crystal & symmetry & case & functional & remark & result \\
\hline
Ca2MgAs2 & Cmc21 & O on As's site, site 4a at 0 0.18 0.75 & DFT-HSE06 & - & transition level above valence band (+1/0) 1.57 eV; transition level below conduction band (+1/0) 0.33 eV; transition level above valence band (0/-1) 1.61 eV; transition level below conduction band (0/-1) 0.28 eV \\
AgMg₂InSe₄ (silver magnesium indium selenide) & Cm & (001) facet, top layer Se, then In, from the bulk band edges & DFT-HSE06 & - & ionization potential 5.23 eV \\
Ir₀.₇₅Ti₀.₂₅O₂ & P4₂/mnm & chemically disordered alloy & DFT-r2SCAN & Its Ir was calculated without spin, though such an ion may have a moment. In our three tests the state with spin was the lower, so these values may be a wrong state's & mixing energy 29.8 meV/atom; interaction parameter 0.477 eV per shared site; density 9.82 g/cm³; volume above Vegard's law 0.4 % \\
MgGeTeO₆ & P3̄1c & Te vacancy, equilibrated with the crystal's decomposition phases & r2SCAN with HSE06 band edges & further charges may be stable & formation energy with Fermi level in mid gap 10.19 eV \\
Ca₂NiN₂ (calcium nickel nitride) & I4/mmm & (110) facet, top layer Ca₂NiN₂, then Ca₂NiN₂ & DFT-r2SCAN & - & outer atoms move out from slab middle (N) -0.05 Å; outer atoms move out from slab middle (Ca) -0.05 Å; outer atoms move out from slab middle (Ni) 0.04 Å \\
CsOH·3H₂O (100) surface & P2₁/c & top layer 2 H, then 2 O, from the bulk band edges & DFT-HSE06 & - & electron affinity 0.84 eV \\
NbO2 & I41/a & (100) surface, ending in 2 O over Nb, from the bulk band edges & DFT-HSE06 & - & electron affinity 4.41 eV \\
Ni-Sn compound Ni₃Sn₄ & R3̄m & Ni_Sn–Sn_Ni double antisite, charge: 0 & DFT-r2SCAN & - & energy to exchange two nearby atoms 1.90 eV \\
Al₃TiN₄ (aluminum titanium nitride) & Pm3̄m & (110) facet, top layer half a plane of Al₂N₂, then AlTiN₂ & DFT-r2SCAN & - & outer atoms move out from slab middle (Al) -0.25 Å; outer atoms move out from slab middle (N) -0.05 Å \\
monoclinic HfO2 & P21/c & Ba on Hf's site next to Zr on Hf's site & DFT-r2SCAN & the host may rearrange around Ba_Hf–Zr_Hf(+1); a lower state of Ba_Hf–Zr_Hf(+1) may be missing; the host may rearrange around Ba_Hf(+1); a lower state of Ba_Hf(+1) may be missing & binding energy (positive if they attract) (Ba_Hf(+1) + Zr_Hf(0) → Ba_Hf–Zr_Hf(+1)) -0.03 eV \\
Pb₀.₂₃₃Sc₀.₇₆₇S & Cm & chemically disordered alloy & r2SCAN+rVV10 & The cell didn't keep the structure that is given, since its atoms moved up to 2.8 Å from their sites, the atoms of one kind of site moved 0.88 Å together and it was strained by 17%, so its values are those of a distorted form & energy of formation -1.78 eV per atom \\
Lu₃ScO₆ (lutetium scandium oxide) & R3̄ & Cr substituting for Sc, 3a position with (x, y, z) = (0, 0, 0) & r2SCAN with HSE06 band edges & Its formation energy is below zero at every Fermi level, so either the crystal takes up this defect in bulk, or a competing phase that would limit it isn't listed & zero phonon line (electron capture at charge +1) 4.02 eV; relaxation energy (electron capture at charge +1) 0.83 eV; mean phonon energy (electron capture at charge +1) 77 meV; lower bound on the Huang Rhys factor (electron capture at charge +1) 10.8; classical barrier to nonradiative capture (electron capture at charge +1) 3.08 eV; emission peak if radiative (electron capture at charge +1) 3.19 eV \\
BaLaAgSe₂S & Cmcm & N substituting for Se & r2SCAN+rVV10 with HSE06 band edges & further charges may be stable & unpaired electrons (charge 0) 1; unpaired electrons (charge -1) 0.00 \\
CsCuS₄ (cesium copper sulfide) & P2₁2₁2₁ & Cl substituting for S, 4a site, fractional coordinates 0.18, 0.9, 0.1, growth limit where the defect forms most readily & r2SCAN+rVV10 with HSE06 band edges & - & formation energy with Fermi level at valence band top (charge +1) 0.65 eV; formation energy with Fermi level at valence band top (charge 0) 1.39 eV; formation energy with Fermi level at valence band top (charge -1) 2.79 eV \\
Sc₃PtSi₃ (scandium platinum silicide) & Pnma & (100) facet, top layer Sc, then PtSi & DFT-r2SCAN & - & tensile surface stress averaged over directions 0.9 N/m \\
Ba₂CaTe₃ (barium calcium telluride) & P3̄m1 & K substituting for Ba & r2SCAN+rVV10 with HSE06 band edges & further charges may be stable & emission width at 300 K (electron capture at charge 0) 0.32 eV \\